First-principles data

Task: estimate the r2SCAN meta-GGA result for Pr2PtO4 (space group I4/mmm).
Answer: volume 14.6 Å³/atom

Task: estimate the DFT (PBEsol) result for the (132) surface of Mg3RhSn (space group Cmcm).
Answer: work function 3.93 eV

Task: estimate the HSE06 (with r²SCAN's spin-orbit coupling added) result for monoclinic CaTe₂O₅ (space group P2₁/c, no. 14) (gap: HSE06, wavelength: 589, thickness: 500).
Answer: calculated band gap with spin-orbit coupling 4.59 eV and calculated excess of the least direct gap over the band gap with spin-orbit coupling 0.10 eV

Q: What does r²SCAN+U give for monoclinic Mn₅Li₂F₁₂ (space group C2/m, no. 12)?
A: The elongation of the equilibrium shape is 1.064, the flatness of the equilibrium shape is 1.21, the share of the equilibrium shape on its main form of face is 35 %, the mean surface energy of the equilibrium shape is 0.49 J/m², the formation energy of a 5 nm particle is -2.926 eV per atom and the sphericity of the equilibrium shape is 0.90.

Q: What does r²SCAN+rVV10 give for the (101) surface of tetragonal GaCu₂BSe₄ (space group I4̄, no. 82)?
A: The surface energy is 0.56 J/m2.

Task: estimate the GW (G0W0 from r²SCAN) result for rhombohedral LaKSe₂ (space group R3̄m, no. 166) (start: r²SCAN).
Answer: calculated band gap 3.64 eV

Q: What does r²SCAN+rVV10 give for the (210) surface of triclinic SnK₂Se₃ (space group P1̄, no. 2)?
A: The surface energy is 0.25 J/m2.

Task: estimate the r²SCAN+U result for orthorhombic Mo₂LiO₄ (space group Imma, no. 74).
Answer: formation energy -2.02 eV/atom

Q: What does spin-polarised G0W0 from HSE06 give for tetragonal NiBi₂O₆ (space group P4₂/mnm, no. 136) (start: HSE06)?
A: The margin from the conduction edge up to the lowest empty d level by G0W0 from HSE06 is 4.81 eV.

Task: estimate the r²SCAN+rVV10 result for monoclinic NaAsS₂ (space group P2₁/c, no. 14).
Answer: shear modulus 11 GPa and Young's modulus 29 GPa

Q: What does r2SCAN meta-GGA give for Cs4K2CuSi2O8 (space group P42/mnm)?
A: The calculated band gap is 1.60 eV.

Task: estimate the r2SCAN meta-GGA result for the (011) surface of monoclinic Fe₄GeAs₃ (space group Pm, no. 6).
Answer: surface energy 1.04 J/m2

Q: What does r²SCAN+rVV10 give for FeB-type ZrGe?
A: The density is 7.30 g/cm³, the energy above competing phases is -29 meV/atom, the cohesive energy is 5.93 eV/atom and the states at Fermi level is 0.17 per eV per atom.

Task: estimate the r2SCAN meta-GGA result for Ta3S4 (space group P63/m).
Answer: share of the equilibrium shape on {0001} 0.0 %

Task: estimate the r2SCAN meta-GGA result for orthorhombic Cu₂RhCa₂ (space group Immm, no. 71).
Answer: magnetic moment 0.00 μB/atom

Q: What does r2SCAN meta-GGA give for Zn2Ta2O7 (space group C2/m)?
A: The volume is 13.4 Å³/atom.

Task: estimate the r2SCAN meta-GGA result for rhombohedral NbTaC₂ (space group R3̄m, no. 166).
Answer: density 11.06 g/cm³, energy above competing phases 18 meV/atom, cohesive energy 8.05 eV/atom and states at Fermi level 0.33 per eV per atom

Task: estimate the r2SCAN meta-GGA result for the (110) surface of orthorhombic Pt₃Fe₅ (space group Cmmm, no. 65).
Answer: surface energy 2.07 J/m2

Task: estimate the r²SCAN+rVV10 result for the (010) surface of monoclinic C₆O₂F₄ (space group P2₁/c, no. 14).
Answer: surface energy 0.20 J/m2

Q: What does r2SCAN meta-GGA give for monoclinic Mg₂Ge₂As₃P (space group C2, no. 5)?
A: The bulk modulus is 62 GPa.

Task: estimate the r²SCAN+rVV10 result for monoclinic TiSrSi₂O₇ (space group P2₁/c, no. 14).
Answer: formation energy -3.27 eV/atom

Q: What does G0W0 from r²SCAN (with r²SCAN's spin-orbit coupling added) give for triclinic K₂Cd(SeO₄)₂·2H₂O (space group P1̄, no. 2)?
A: The calculated least direct gap by G0W0 with spin-orbit coupling is 6.77 eV and the calculated excess of the least direct gap over the band gap by G0W0 with spin-orbit coupling is 0.15 eV.

Q: What does r2SCAN meta-GGA give for interstitial silicon in triclinic Gd₄CaO₇ (space group P1̄, no. 2)?
A: The volume that one added Si atom takes up is 21.3 Å³ and the change of the cell's net moment with one Si atom added is 0.00 μB.

Q: What does r²SCAN+U give for a neutral vacancy on the vanadium sublattice in orthorhombic VY₃O₆ (space group Cmc2₁, no. 36) (vanadium-rich environment)?
A: The formation energy is 2.22 eV.

Q: What does the study of a defect in DD-RSH-CAM (with r²SCAN's lattice and size correction) give for interstitial fluorine in orthorhombic InAgS₂ (space group Pna2₁, no. 33)?
A: The defect's acceptor level by DD-RSH-CAM, above the valence-band top is 0.43 eV and the defect's deepest level by DD-RSH-CAM, from the nearer band edge is 0.43 eV.

Q: What does r2SCAN meta-GGA give for tetragonal Mg₅TeSe₄ (space group I4̄m2, no. 119)?
A: The density is 3.40 g/cm³, the energy above competing phases is 16 meV/atom and the cohesive energy is 3.47 eV/atom.

Q: What does the study of a defect (r²SCAN, against HSE06's band edges) give for interstitial sodium in triclinic Bi₂La₄O₉ (space group P1, no. 1)?
A: The defect's formation energy in mid-gap, under the growth that favours it is 0.49 eV and the mid-gap cost of interstitial Na from its element is -0.83 eV.

Task: estimate the r2SCAN meta-GGA result for the (010) surface of orthorhombic Sc₅Ge₄ (space group Pnma, no. 62).
Answer: work function 4.88 eV

Q: What does GW (G0W0 from r²SCAN) give for luzonite Ga3AlAs4 (space group P-43m) (start: r²SCAN)?
A: The calculated band gap is 1.82 eV.
Experiment gives Ga0.75Al0.25As (alloy, F-43m) a band gap of 1.81 eV (film, 300 K, direct, reflectivity).

Task: estimate the RPBE result for orthorhombic W₃Ti (space group Immm, no. 71) (remark: −1.04 eV on another face).
Answer: adsorption energy of H by RPBE -0.75 eV

Task: estimate the r²SCAN+rVV10 result for orthorhombic GaInTe (space group Cmcm, no. 63).
Answer: magnetic moment 0.00 μB/atom

Q: What does r2SCAN meta-GGA give for rhombohedral Ag₆Pd₇ (space group R3̄m, no. 166)?
A: The bulk modulus is 131 GPa.